orthorhombic Ir-Zn-Al compound Ir2Zn3Al8 (space group Cmmm) was studied in r2SCAN, where its mean Bader basin volume (Ir) equals 38.7 Å³, its mean Bader basin volume (Zn) equals 21.4 Å³ and its mean Bader basin volume (Al) equals 9.1 Å³.
monoclinic Y-Pt-Ga compound YPt2Ga3 (space group C2/m) was studied in r2SCAN, where its mean Bader basin volume (Y) equals 15.7 Å³, its mean Bader basin volume (Pt) equals 24.4 Å³ and its mean Bader basin volume (Ga) equals 14.3 Å³.
tetragonal Pd-Pt-Cu compound PdPt2Cu5 (space group I4/mmm) was studied in r2SCAN, where its mean Bader basin volume (Pd) equals 15.2 Å³, its mean Bader basin volume (Pt) equals 17.4 Å³ and its mean Bader basin volume (Cu) equals 10.7 Å³.
Within r2SCAN, cubic barium palladium niobium oxide Ba2PdNbO6 (space group Fm-3m) is found to have a mean Bader basin volume (Ba) of 21.4 Å³, a mean Bader basin volume (Pd) of 12.0 Å³, a mean Bader basin volume (Nb) of 8.8 Å³ and a mean Bader basin volume (O) of 12.3 Å³.
Within r2SCAN, trigonal CHf4NSn2 (space group P-3m1) is found to have a mean Bader basin volume (Hf) of 14.0 Å³, a mean Bader basin volume (Sn) of 26.7 Å³, a mean Bader basin volume (C) of 13.9 Å³ and a mean Bader basin volume (N) of 12.4 Å³.
rhombohedral C2EuN2O2 (space group R3c) was studied in r2SCAN, where its mean Bader basin volume (Eu) equals 19.1 Å³, its mean Bader basin volume (C) equals 4.0 Å³, its mean Bader basin volume (O) equals 14.8 Å³ and its mean Bader basin volume (N) equals 13.4 Å³.
monoclinic strontium lead tin selenide Sr2PbSnSe4 (space group P2/m) was studied in r2SCAN+rVV10, where its mean Bader basin volume (Sr) equals 19.4 Å³, its mean Bader basin volume (Pb) equals 25.7 Å³, its mean Bader basin volume (Sn) equals 24.7 Å³ and its mean Bader basin volume (Se) equals 36.6 Å³.
Within r2SCAN, monoclinic Sc-Fe-Al compound Sc2Fe3Al9 (space group C2/c) is found to have a mean Bader basin volume (Sc) of 11.7 Å³, a mean Bader basin volume (Fe) of 27.5 Å³ and a mean Bader basin volume (Al) of 11.9 Å³.
CrB4 (space group Immm) was studied in r2SCAN, where its mean Bader basin volume (Cr) equals 7.7 Å³ and its mean Bader basin volume (B) equals 7.3 Å³.
K3LiU3S8 (space group R-3m) was studied in r2SCAN+rVV10, where its mean Bader basin volume (K) equals 21.6 Å³, its mean Bader basin volume (Li) equals 4.1 Å³, its mean Bader basin volume (U) equals 19.7 Å³ and its mean Bader basin volume (S) equals 34.0 Å³.
Within r2SCAN, monoclinic Ta-Nb compound Ta2Nb9 (space group C2/m) is found to have a mean Bader basin volume (Ta) of 19.2 Å³ and a mean Bader basin volume (Nb) of 17.8 Å³.
Within r2SCAN+rVV10, monoclinic C5H6ClCrNO3 (space group Cc) is found to have a mean Bader basin volume (N) of 12.8 Å³, a mean Bader basin volume (H) of 5.0 Å³, a mean Bader basin volume (Cr) of 7.7 Å³, a mean Bader basin volume (C) of 11.0 Å³, a mean Bader basin volume (O) of 18.3 Å³ and a mean Bader basin volume (Cl) of 32.3 Å³.
C14H12CaN2O10 (space group P-1) was studied in r2SCAN+rVV10, where its mean Bader basin volume (Ca) equals 11.5 Å³, its mean Bader basin volume (C) equals 10.0 Å³, its mean Bader basin volume (O) equals 16.8 Å³, its mean Bader basin volume (N) equals 7.2 Å³ and its mean Bader basin volume (H) equals 5.0 Å³.
Within r2SCAN, tetragonal Ni-Au-Ga compound Ni2AuGa (space group P4/mmm) is found to have a mean Bader basin volume (Ni) of 11.3 Å³, a mean Bader basin volume (Au) of 17.6 Å³ and a mean Bader basin volume (Ga) of 11.5 Å³.
Within r2SCAN, PtGa (space group P63/mmc) is found to have a mean Bader basin volume (Pt) of 21.3 Å³ and a mean Bader basin volume (Ga) of 12.4 Å³.
Within r2SCAN+rVV10, FrYbCl3 (space group Pm-3m) is found to have a mean Bader basin volume (Fr) of 42.4 Å³, a mean Bader basin volume (Yb) of 15.7 Å³ and a mean Bader basin volume (Cl) of 32.6 Å³.
BaBSe3 (space group P21/c) was studied in r2SCAN+rVV10, where its mean Bader basin volume (Ba) equals 27.5 Å³, its mean Bader basin volume (B) equals 8.6 Å³ and its mean Bader basin volume (Se) equals 33.0 Å³.
Within r2SCAN, orthorhombic tantalum niobium tungsten boride TaNbW2B4 (space group Pmm2) is found to have a mean Bader basin volume (Ta) of 11.8 Å³, a mean Bader basin volume (Nb) of 11.8 Å³, a mean Bader basin volume (W) of 14.0 Å³ and a mean Bader basin volume (B) of 8.7 Å³.
tetragonal FeGeOTe (space group P4/nmm) was studied in r2SCAN, where its mean Bader basin volume (Fe) equals 10.7 Å³, its mean Bader basin volume (Ge) equals 19.4 Å³, its mean Bader basin volume (O) equals 13.1 Å³ and its mean Bader basin volume (Te) equals 29.9 Å³.
orthorhombic AsF5Tl2 (space group Cmcm) was studied in r2SCAN+rVV10, where its mean Bader basin volume (Tl) equals 26.5 Å³, its mean Bader basin volume (As) equals 14.2 Å³ and its mean Bader basin volume (F) equals 13.8 Å³.
hexagonal La-Ir-Pt-Ga compound La3IrPt2Ga3 (space group P-62m) was studied in r2SCAN, where its mean Bader basin volume (La) equals 20.9 Å³, its mean Bader basin volume (Ir) equals 24.7 Å³, its mean Bader basin volume (Pt) equals 26.9 Å³ and its mean Bader basin volume (Ga) equals 17.5 Å³.
GeNb3(PO4)6 (space group R3) was studied in r2SCAN, where its mean Bader basin volume (Ge) equals 5.7 Å³, its mean Bader basin volume (Nb) equals 9.3 Å³, its mean Bader basin volume (P) equals 2.7 Å³ and its mean Bader basin volume (O) equals 16.1 Å³.
Within r2SCAN+rVV10, orthorhombic Ba-In-Bi compound Ba2In3Bi5 (space group Ibam) is found to have a mean Bader basin volume (Ba) of 32.1 Å³, a mean Bader basin volume (In) of 29.2 Å³ and a mean Bader basin volume (Bi) of 40.6 Å³.
cubic Sc-Ni-Ga compound Sc6Ni13Ga4 (space group Im-3m) was studied in r2SCAN, where its mean Bader basin volume (Sc) equals 10.7 Å³, its mean Bader basin volume (Ni) equals 14.7 Å³ and its mean Bader basin volume (Ga) equals 15.6 Å³.